Calculations on an arsenic dopant on an aluminum site in wurtzite AlN (charge +1, spin 1/2, about Cs symmetry, nucleus: Al with 4 N at 1.88 to 1.90 Å, 4.68 Å from the atom with the most spin, mean of 2 alike) with DD-PBE0 on HSE06 geometries (remark: this charge is never the stable one; rough, as it's sensitive to the k-mesh; the isotropic part lacks core polarization) yield an isotropic hyperfine parameter a for ²⁷Al of 7.75 MHz and a ²⁷Al dipolar hyperfine coupling b (A$_∥$ = a$_{iso}$ + 2b) of 0.33 MHz.
Calculations on a phosphorus dopant on an aluminum site in alpha-Al$_2$O$_3$ (charge -3, spin 1/2, about C1 symmetry, nucleus: Al with 3 O at 1.79 Å, 2.31 Å from the atom with the most spin) with DD-PBE0 on HSE06 geometries (remark: this charge is never the stable one; the isotropic part lacks core polarization) yield an isotropic hyperfine parameter a for ²⁷Al of -25.4 MHz and a ²⁷Al dipolar hyperfine coupling b (A$_∥$ = a$_{iso}$ + 2b) of -0.47 MHz.